First-principles data

With DFT-r2SCAN, we obtain for Hf2Rh5Ir (Pbam, orthorhombic) an Ir NQCC (absolute value) of 143 MHz and a highest ν_NQR(Ir) of 71.7 MHz.